* MgAl2SiO6 (space group P-6m2): MACE-MPA-0+D3(BJ) (machine-learned potential) E_form -2.72 eV/atom
* Cu4InGa3O8 (space group P-3m1), +2% biaxial strain in the (10-10) plane: GGA-PBEsol conduction-band effective mass 0.50 m0
* In1 N3 Sc1 Y1 (space group P3m1): GW (G0W0@PBE) calculated Eg 1.98 eV
* S5 Se3 V1 W3 (space group P3m1): optB86b-vdW N(E) within ~0.4 eV of EF 0.170 states/eV per atom, near-EF spin polarization -16.66 %, maximum atom-resolved spin moment 0.685 μB